DFT (r2SCAN) run on ruthenium (Ru) (#194), C-O interstitial pair, 96-site supercell, 3.16 Å apart, sharing 1 host neighbour, C beside 6 Ru, O beside 4 Ru finished: excess relaxation volume of the pair over the two separated defects combined = 0.4 Å³, maximum host-atom displacement = 0.35 Å, net Bader charge of carbon = -0.83 e, minimum C-Ru distance = 1.93 Å, net Bader charge of oxygen = -0.96 e, minimum O-Ru distance = 1.87 Å